Simulation summary

Q: What does DD-r2SCAN give for Al replacing Hf complexed with Ta replacing Hf in ordered Hf₀.₅Zr₀.₅O₂ (space group Pc, monoclinic) (an ordered alloy, in its lowest form at each charge) (remark: the supercell may bias an open shell's anisotropy; not checked against measurements)?
A: The ∂E^f/∂ε_biax, (001) plane, tensile ε > 0, q = +1, EF = VBM is 121 meV/% and the formation energy strain slope, uniaxial tension ∥ [100], q = +1, EF − E_VBM = 0 is -7 meV/%.

Q: What does DD-r2SCAN give for Al replacing Si complexed with a H interstitial defect in sinoite (disilicon dinitride oxide) (in its lowest form at each charge) (remark: the supercell may bias an open shell's anisotropy; not checked against measurements)?
A: The ∂E^f/∂ε_biax, (001) plane, tensile ε > 0, q = +1, EF = VBM is -24 meV/% and the formation energy strain slope, uniaxial tension ∥ [100], q = +1, EF − E_VBM = 0 is -8 meV/%.

Q: What does DD-r2SCAN give for N on O's site next to Zr on Al's site in alpha-Al2O3 (space group R-3c) (in its lowest form at each charge) (remark: the supercell may bias an open shell's anisotropy; not checked against measurements)?
A: The ∂E^f/∂ε_biax, (001) plane, tensile ε > 0, q = -1, EF = VBM is -558 meV/%, the strain sensitivity of the defect formation energy under [100] uniaxial tensile stress, signed minimum over orientations (q = -1, Fermi level at VBM) is -210 meV/% and the maximum strain derivative of the defect formation energy over orientations, uniaxial tension along [100], charge state -1, Fermi level at the VBM is -172 meV/%.

Task: estimate the r2SCAN result for P replacing Si complexed with Ti replacing Si in β-silicon nitride (space group P6₃/m, hexagonal) (in its lowest form at each charge) (remark: the supercell may bias an open shell's anisotropy; not checked against measurements).
Answer: slope of the defect formation energy versus biaxial strain in the (001) plane (tensile positive) for charge state 0 -64 meV/%, dE_f/dε for uniaxial stress ∥ [100] (ε > 0 in tension, q = 0, min. over orientations) -59 meV/% and strain derivative of the defect formation energy for uniaxial stress along [100] (tensile strain positive), charge state 0, maximum over defect orientations 16 meV/%

Q: What does HSE06 give for N replacing O complexed with Y replacing Zr in monoclinic zirconia (in its lowest form at each charge) (remark: the supercell may bias an open shell's anisotropy; not checked against measurements)?
A: The ∂E^f/∂ε_biax, (001) plane, tensile ε > 0, q = +1, EF = VBM is -161 meV/% and the formation energy strain slope, uniaxial tension ∥ [100], q = +1, EF − E_VBM = 0 is -72 meV/%.

Q: What does DD-r2SCAN give for Hf replacing Ga complexed with Li replacing Ga in β-gallium oxide (in its lowest form at each charge) (remark: the supercell may bias an open shell's anisotropy; not checked against measurements)?
A: The ∂E^f/∂ε_biax, (001) plane, tensile ε > 0, q = +1, EF = VBM is -188 meV/% and the formation energy strain slope, uniaxial tension ∥ [100], q = +1, EF − E_VBM = 0 is -60 meV/%.

Task: estimate the r2SCAN result for Re replacing Sn in rutile tin dioxide (in its lowest form at each charge) (remark: the supercell may bias an open shell's anisotropy; not checked against measurements).
Answer: ∂E^f/∂ε_biax, (001) plane, tensile ε > 0, q = +1, EF = VBM 80 meV/% and formation energy strain slope, uniaxial tension ∥ [100], q = +1, EF − E_VBM = 0 16 meV/%

Q: What does r2SCAN give for C replacing O complexed with Ga replacing Si in quartz (silica) (space group P3₂21, trigonal) (in its lowest form at each charge) (remark: the supercell may bias an open shell's anisotropy; not checked against measurements)?
A: The slope of the defect formation energy versus biaxial strain in the (001) plane (tensile positive) for charge state 0 is 94 meV/%, the dE_f/dε for uniaxial stress ∥ [100] (ε > 0 in tension, q = 0, min. over orientations) is -38 meV/% and the strain derivative of the defect formation energy for uniaxial stress along [100] (tensile strain positive), charge state 0, maximum over defect orientations is 119 meV/%.

Q: What does r2SCAN give for N on O's site next to Ti on Mg's site in MgO (space group Fm-3m) (in its lowest form at each charge) (remark: the supercell may bias an open shell's anisotropy; not checked against measurements)?
A: The lowest (most negative or least positive) strain derivative of the formation energy among defect orientations, (001) biaxial tension, q = 0 is -81 meV/%, the maximum dE_f/dε over defect orientations for biaxial tensile strain in the (001) plane, charge state 0 is -48 meV/%, the dE_f/dε for uniaxial stress ∥ [110] (ε > 0 in tension, q = 0, min. over orientations) is -38 meV/% and the strain derivative of the defect formation energy for uniaxial stress along [110] (tensile strain positive), charge state 0, maximum over defect orientations is -23 meV/%.

Task: estimate the HSE06 result for La replacing Ca complexed with a Ca vacancy defect in cubic calcium fluoride (in its lowest form at each charge) (remark: the supercell may bias an open shell's anisotropy; not checked against measurements).
Answer: lowest (most negative or least positive) strain derivative of the formation energy among defect orientations, (001) biaxial tension, q = 0 -157 meV/%, maximum dE_f/dε over defect orientations for biaxial tensile strain in the (001) plane, charge state 0 -107 meV/%, dE_f/dε for uniaxial stress ∥ [110] (ε > 0 in tension, q = 0, min. over orientations) -51 meV/% and strain derivative of the defect formation energy for uniaxial stress along [110] (tensile strain positive), charge state 0, maximum over defect orientations -28 meV/%

Q: What does HSE06 give for C replacing O complexed with Lu replacing Hf in monoclinic hafnium oxide (space group P2₁/c, monoclinic) (in its lowest form at each charge) (remark: the supercell may bias an open shell's anisotropy; not checked against measurements)?
A: The ∂E^f/∂ε_biax, (001) plane, tensile ε > 0, q = +2, EF = VBM is -128 meV/% and the formation energy strain slope, uniaxial tension ∥ [100], q = +2, EF − E_VBM = 0 is -12 meV/%.

Q: What does DD-r2SCAN give for P replacing Si complexed with an O vacancy defect in zircon (ZrSiO₄) (in its lowest form at each charge) (remark: the supercell may bias an open shell's anisotropy; not checked against measurements)?
A: The slope of the defect formation energy versus biaxial strain in the (001) plane (tensile positive) for charge state 0 is 20 meV/%, the dE_f/dε for uniaxial stress ∥ [100] (ε > 0 in tension, q = 0, min. over orientations) is 1 meV/% and the strain derivative of the defect formation energy for uniaxial stress along [100] (tensile strain positive), charge state 0, maximum over defect orientations is 18 meV/%.